Simulation summary

[PBE] Na3HF2 in C2/m, -1.6% uniaxial strain along [100]: d_max from F to its first coordination shell = 2.372 angstrom, average transverse strain = 0.345 %
[PBE] CdCsF2I in Pmmm, +0.5% isotropic strain within the (001) plane: d_max from F to its first coordination shell = 2.311 angstrom, lattice strain perpendicular to the (001) planes = -0.432 %